First-principles data

[HSE06] monoclinic hafnium oxide (space group P21/c), C–Ca complex (C_O–Ca_Hf), ground-state structure at each charge state q (remark: the supercell may bias an open shell's anisotropy; not checked against measurements): formation energy change ΔE_form of the defect in charge state 0 for a -1.5% hydrostatic change in cell volume = 205 meV, formation energy change ΔE_form of the defect in charge state 0 for a +1.5% hydrostatic change in cell volume = -184 meV, formation enthalpy change of the defect in charge state 0 with -2% equibiaxial strain in the (001) plane = 336 meV, formation enthalpy change of the defect in charge state 0 with +2% equibiaxial strain in the (001) plane = -409 meV, formation energy relative to the unstrained crystal at -1% strain under [100] uniaxial stress, defect charge 0 = 124 meV, formation energy relative to the unstrained crystal at +1% strain under [100] uniaxial stress, defect charge 0 = -122 meV
[HSE06] baddeleyite (zirconia), Ga–N complex (Ga_Zr–N_O), ground-state structure at each charge state q (remark: not checked against measurements): variation in defect formation energy with Fermi level at the top of the valence band, charge state +2, isotropic volume change of -1.5% = 39 meV, variation in defect formation energy with Fermi level at the top of the valence band, charge state +2, isotropic volume change of +1.5% = -59 meV, change in defect formation energy at -2% biaxial strain in the (001) plane for charge state +2, with the Fermi level at the VBM = 46 meV, change in defect formation energy at +2% biaxial strain in the (001) plane for charge state +2, with the Fermi level at the VBM = -228 meV, formation energy change ΔE_form at the VBM for defect charge +2 (uniaxial stress ∥ [100], -1% strain) = 44 meV, formation energy change ΔE_form at the VBM for defect charge +2 (uniaxial stress ∥ [100], +1% strain) = -53 meV
[HSE06] zinc-blende GaAs (space group F-43m), interstitial C, in its lowest form at each charge: variation in defect formation energy with Fermi level at the top of the valence band, charge state +1, isotropic volume change of -1.5% = 101 meV, variation in defect formation energy with Fermi level at the top of the valence band, charge state +1, isotropic volume change of +1.5% = -99 meV, strain-induced change in formation energy of the defect in charge state +1 with the Fermi level at the valence band maximum, most favourable orientation, (001) biaxial strain of -2% = -93 meV, strain-induced change in formation energy of the defect in charge state +1 with the Fermi level at the valence band maximum, most favourable orientation, (001) biaxial strain of +2% = -176 meV, formation energy at -1% strain under [110] uniaxial stress relative to the unstrained crystal, charge state +1, energetically most favourable orientation, Fermi level at the valence band maximum = -33 meV, formation energy at +1% strain under [110] uniaxial stress relative to the unstrained crystal, charge state +1, energetically most favourable orientation, Fermi level at the valence band maximum = -45 meV
[HSE06] gallium nitride (GaN), Cd–Li complex (Cd_Ga–Li_i), ground-state structure at each charge state q (remark: not checked against measurements): formation energy change ΔE_form of the defect in charge state 0 for a -1.5% hydrostatic change in cell volume = 236 meV, formation energy change ΔE_form of the defect in charge state 0 for a +1.5% hydrostatic change in cell volume = -230 meV, formation enthalpy change of the defect in charge state 0 with -2% equibiaxial strain in the (001) plane = 453 meV, formation enthalpy change of the defect in charge state 0 with +2% equibiaxial strain in the (001) plane = -450 meV, formation enthalpy change of the defect in charge state 0 with uniaxial loading along [100] to -1% strain, preferred orientation = 70 meV, formation enthalpy change of the defect in charge state 0 with uniaxial loading along [100] to +1% strain, preferred orientation = -81 meV
[HSE06] hexagonal lanthanum oxide, Sr–vacancy complex (Sr_La–v_O), ground-state structure at each charge state q (remark: not checked against measurements): variation in defect formation energy with Fermi level at the top of the valence band, charge state -1, isotropic volume change of -1.5% = 104 meV, variation in defect formation energy with Fermi level at the top of the valence band, charge state -1, isotropic volume change of +1.5% = -114 meV, change in defect formation energy at -2% biaxial strain in the (001) plane for charge state -1, with the Fermi level at the VBM = 128 meV, change in defect formation energy at +2% biaxial strain in the (001) plane for charge state -1, with the Fermi level at the VBM = -274 meV, formation energy at -1% strain under [100] uniaxial stress relative to the unstrained crystal, charge state -1, energetically most favourable orientation, Fermi level at the valence band maximum = -23 meV, formation energy at +1% strain under [100] uniaxial stress relative to the unstrained crystal, charge state -1, energetically most favourable orientation, Fermi level at the valence band maximum = -42 meV
[HSE06] HZO (HfZrO4) (space group Pc), Al–W complex (Al_Zr–W_Hf), ordered alloy, ground-state structure in each charge state (remark: the supercell may bias an open shell's anisotropy; not checked against measurements): formation energy change ΔE_form of the defect in charge state 0 for a -1.5% hydrostatic change in cell volume = -179 meV, formation energy change ΔE_form of the defect in charge state 0 for a +1.5% hydrostatic change in cell volume = 156 meV, formation enthalpy change of the defect in charge state 0 with -2% equibiaxial strain in the (001) plane = -441 meV, formation energy relative to the unstrained crystal at -1% strain under [100] uniaxial stress, defect charge 0 = -48 meV, formation energy relative to the unstrained crystal at +1% strain under [100] uniaxial stress, defect charge 0 = 30 meV
[HSE06] low quartz (silica), Hf–O complex (Hf_Si–O_i), ground-state structure at each charge state q (remark: the supercell may bias an open shell's anisotropy; not checked against measurements): variation in defect formation energy with Fermi level at the top of the valence band, charge state -1, isotropic volume change of -1.5% = 100 meV, variation in defect formation energy with Fermi level at the top of the valence band, charge state -1, isotropic volume change of +1.5% = -95 meV, change in defect formation energy at -2% biaxial strain in the (001) plane for charge state -1, with the Fermi level at the VBM = 252 meV, change in defect formation energy at +2% biaxial strain in the (001) plane for charge state -1, with the Fermi level at the VBM = -227 meV, formation energy at -1% strain under [100] uniaxial stress relative to the unstrained crystal, charge state -1, energetically most favourable orientation, Fermi level at the valence band maximum = 13 meV, formation energy at +1% strain under [100] uniaxial stress relative to the unstrained crystal, charge state -1, energetically most favourable orientation, Fermi level at the valence band maximum = -95 meV
[HSE06] indium phosphide (InP), Mn substitutional on In, ground-state structure at each charge state q: formation energy change ΔE_form of the defect in charge state 0 for a -1.5% hydrostatic change in cell volume = -48 meV, formation energy change ΔE_form of the defect in charge state 0 for a +1.5% hydrostatic change in cell volume = 43 meV, change in defect formation energy at -2% biaxial strain in the (001) plane, most favorable orientation, charge state 0 = -136 meV, change in defect formation energy at +2% biaxial strain in the (001) plane, most favorable orientation, charge state 0 = -48 meV, formation enthalpy change of the defect in charge state 0 with uniaxial loading along [110] to -1% strain, preferred orientation = -61 meV, formation enthalpy change of the defect in charge state 0 with uniaxial loading along [110] to +1% strain, preferred orientation = -10 meV
[HSE06] rutile SnO2 (space group P42/mnm), F on O's site next to Ga on Sn's site, in its lowest form at each charge (remark: not checked against measurements): formation energy change ΔE_form of the defect in charge state 0 for a -1.5% hydrostatic change in cell volume = -76 meV, formation energy change ΔE_form of the defect in charge state 0 for a +1.5% hydrostatic change in cell volume = 67 meV, formation enthalpy change of the defect in charge state 0 with -2% equibiaxial strain in the (001) plane = -122 meV, formation enthalpy change of the defect in charge state 0 with +2% equibiaxial strain in the (001) plane = 58 meV, formation energy relative to the unstrained crystal at -1% strain under [100] uniaxial stress, defect charge 0 = -10 meV, formation energy relative to the unstrained crystal at +1% strain under [100] uniaxial stress, defect charge 0 = 9 meV
[HSE06] corundum (alumina), La substitutional on Al, ground-state structure at each charge state q (remark: not checked against measurements): formation energy change ΔE_form of the defect in charge state 0 for a -1.5% hydrostatic change in cell volume = 439 meV, formation energy change ΔE_form of the defect in charge state 0 for a +1.5% hydrostatic change in cell volume = -429 meV, formation enthalpy change of the defect in charge state 0 with -2% equibiaxial strain in the (001) plane = 1267 meV, formation enthalpy change of the defect in charge state 0 with +2% equibiaxial strain in the (001) plane = -1177 meV, formation enthalpy change of the defect in charge state 0 with uniaxial loading along [100] to -1% strain, preferred orientation = 215 meV, formation enthalpy change of the defect in charge state 0 with uniaxial loading along [100] to +1% strain, preferred orientation = -213 meV
[HSE06] argutite (germanium dioxide), Ga–vacancy complex (Ga_Ge–v_O), ground-state structure at each charge state q (remark: not checked against measurements): variation in defect formation energy with Fermi level at the top of the valence band, charge state +1, isotropic volume change of -1.5% = 88 meV, variation in defect formation energy with Fermi level at the top of the valence band, charge state +1, isotropic volume change of +1.5% = -98 meV, change in defect formation energy at -2% biaxial strain in the (001) plane for charge state +1, with the Fermi level at the VBM = 79 meV, change in defect formation energy at +2% biaxial strain in the (001) plane for charge state +1, with the Fermi level at the VBM = -170 meV, formation energy change ΔE_form at the VBM for defect charge +1 (uniaxial stress ∥ [100], -1% strain) = 7 meV, formation energy change ΔE_form at the VBM for defect charge +1 (uniaxial stress ∥ [100], +1% strain) = -26 meV
[HSE06] 4H-silicon carbide (space group P63mc), P–C complex (P_Si–C_i), ground-state structure at each charge state q (remark: not checked against measurements): formation energy change ΔE_form of the defect in charge state 0 for a -1.5% hydrostatic change in cell volume = 211 meV, formation energy change ΔE_form of the defect in charge state 0 for a +1.5% hydrostatic change in cell volume = -206 meV, formation enthalpy change of the defect in charge state 0 with -2% equibiaxial strain in the (001) plane = 720 meV, formation enthalpy change of the defect in charge state 0 with +2% equibiaxial strain in the (001) plane = -729 meV, formation enthalpy change of the defect in charge state 0 with uniaxial loading along [100] to -1% strain, preferred orientation = -26 meV, formation enthalpy change of the defect in charge state 0 with uniaxial loading along [100] to +1% strain, preferred orientation = -234 meV